Calculated properties

NiFe [P4/mmm] (shear strain of +6.75% between the [001] and [110] directions) was studied in r2SCAN, where its electronic density of states near the Fermi level (within about 0.2 eV) equals 0.953 states/eV per atom, its spin polarisation of the electronic states near the Fermi level equals -72.17 % and its largest local magnetic moment (spin contribution) equals 2.842 μ_B. In experiments on unstrained Fe0.5Ni0.5 (alloy, Fm-3m), the ordered moment is 2.54 μB (single crystal, for Fe, 300 K, disordered, neutron scattering).
In4NPAs2 [Cm] (+1.6% biaxial strain in the (001) plane) was studied in LDA, where its energy relative to the unstrained structure equals 3.627 meV/atom and its mean in-plane stress σ∥ (positive = tensile) equals 1.519 GPa.
Within PET-OMat-S (machine-learned potential), TlGa₂As₃ [I-4m2] (remark: without LO-TO splitting) is found to have a highest Γ-point phonon frequency of 237 cm^-1.
Zr₂SnPtS₈ [C2/m] was studied in PBE, where its cell volume per atom equals 23.3 Å3/atom.